Computed values

According to r2SCAN+rVV10 shifted to the HSE06 gap, monoclinic C14H8Cu2N14 in P21/c has an optical absorption edge at 1 μm⁻¹ (direct transitions only) of 3.52 eV, a theoretical absorption edge offset above Eg of 0.02 eV, an optical absorption edge at 10 μm⁻¹ (direct transitions only) of 3.85 eV, an α_dir(589 nm) of 0.00 per μm and a maximum theoretical PV efficiency for a 0.5-micrometer-thick absorber (direct absorption only) of 1.1 %.